bare cubic TaN(100), distorted, reaction MoOCl4 → MoOCl3* + Cl*, 1.54 nm² cell, gas at 10 Pa
functional: transition-state theory on r2SCAN+rVV10
remark: this method missed its lab check on sticking probabilities; a bond of the adsorbed molecule is much longer than in the gas; a structure isn't fully relaxed; other bonds change too; the ideal slab's distortion is peculiar to this cell
lg(r_net / s⁻¹) per site, competing pathways excluded, T = 150 °C: 4.2
lg(r_net / s⁻¹) per site, competing pathways excluded, T = 250 °C: 4.1
lg(r_net / s⁻¹) per site, competing pathways excluded, T = 350 °C: 4.0
lg(r_net / s⁻¹) per site, competing pathways excluded, T = 450 °C: 3.7

a-Si3N4 slab terminated by NH2 (4.3 nm⁻²) and NH (4.3 nm⁻²), reaction [C9H21NO3Si]H* + Hf(NMe2)4 → [C9H21NO3Si]Hf(NMe2)3* + HNMe2 (Hf(NMe2)4 = tetrakis(dimethylamido)hafnium) at a full inhibitor layer of (3-aminopropyl)triethoxysilane (bound by APTES → SiC9H22NO3* + H*; 1.7 per nm²), supercell area 1.16 nm², p_gas = 10 Pa
functional: transition-state theory on ωB97M-V//r2SCAN+rVV10
remark: not checked against measurements; an unconfirmed saddle; its edge-sharing tetrahedra may be unusually reactive; one patch of a glass that a learned potential made; the reference layer relaxed to a lower form; the slab has a lower form; with estimated vibrations
Arrhenius activation energy for reaction from the adsorbed state (250 °C): 0.69 eV
log10 k_fwd (k_fwd in s⁻¹, adsorbed reactant) at 250 °C: 6.5
log10 of the back-reaction rate constant in s⁻¹ at 250 °C: 7.1
log10 of the reaction probability per surface collision at 250 °C: -8.4